Calculated properties

[vdW-DF-C09] orthorhombic ordered Sr₀.₅Ca₀.₅RuO₃ (Imm2), ε_[100] = +1.5%, uniaxial: N(E) within ~0.2 eV of E_F = 0.591 states/eV per atom, spin polarisation of the electronic states near the Fermi level = -17.35 %, maximum local spin moment = 1.163 Bohr magnetons
[vdW-DF] triclinic Pt₈MoHf (P-1): N(E) within ~0.2 eV of E_F = 1.085 states/eV per atom
[r²SCAN] rhombohedral Mn₅Ca₆O₁₅ (R32): total magnetic moment per atom = 0.04 μ_B/atom
[r²SCAN] hexagonal Sn₂Pd₃Ag₃ (P-6m2): ΔE_f = -0.21 eV/atom
[PBE] trigonal NbYBe₂Si₂ (P-3m1), under biaxial strain of +2% in the (0001) plane: V/N = 15.4 Å^3/atom
[r²SCAN] trigonal ordered Mg₂Ge₀.₅Si₀.₅O₄ (P3m1), ε_[0001] = -0.8%, uniaxial: cell parameter a = 5.967 Å, c lattice constant = 4.817 Å, ρ = 3.644 g cm⁻³, average nearest-neighbor distance = 1.799 Å, smallest first-neighbour distance of silicon = 1.621 Å, distance from Si to its farthest first-shell neighbor = 1.655 Å
[PBEsol] monoclinic ordered YSc₀.₅In₀.₅N₂ (P2/m), under biaxial strain of -1.6% in the (001) plane: hole effective mass (harmonic mean over directions) = 0.428 m0, elastic strain energy = 8.813 meV/atom, mean in-plane normal stress in the tension-positive convention = -6.735 GPa
[r2SCAN+rVV10] AgIn (P-6m2), +3% biaxial strain in the (0001) plane: N(E) within ~0.2 eV of E_F = 0.290 states/eV per atom, mean magnitude of the group velocity on the Fermi surface = 11.81 10⁵ m/s, mean in-plane normal stress in the tension-positive convention = 2.432 GPa